Simulation summary

We ran DFT-HSE06 on Al₅Ga₃N₄P₄ in P1, no. 1 and found that its calculated energy band gap is 1.10 eV.
When Ni₈N in Fm-3m, no. 225 is calculated with HISS, the calculated energy band gap is 0.00 eV.
When an ultrathin sheet of Mo₂S₂SeTe in C2/m, no. 12 (number of layers: 1) is calculated with HSE06+D3, the calculated energy band gap is 2.02 eV.
We ran HSEsol on the (11-20) Zr₂PbC surface in P6₃/mmc, no. 194 (thickness t = 5.1 Å) and found that its calculated energy band gap is 0.00 eV.